Computed values

| Compound | Symmetry | Case | Method | Remark | Result |
|---|---|---|---|---|---|
| AcOH | #216 | O-site N (N_O), on 1 of 8 sublattice sites | MS0 | - | net μ_spin per cell 0.999 Bohr magnetons; max. atomic spin moment ms 0.540 Bohr magnetons |
| TaNb2CrN2 | #129 | - | DFT-PBEsol | - | volume 12 A^3/atom |
| Zn2GaNO2 | #36 | Ga-site Pb (Pb_Ga), on 1 of 6 sublattice sites | DFT-HSE06 | doubtful: it includes the strain energy of another functional's geometry | substitution energy 4.3 eV |
| Rh2CoAl3 | P4/mmm | (110) surface, 8.3 Å film | MACE-MPA-0 (machine-learned potential) | - | surface energy γ 1.9 J m-2 |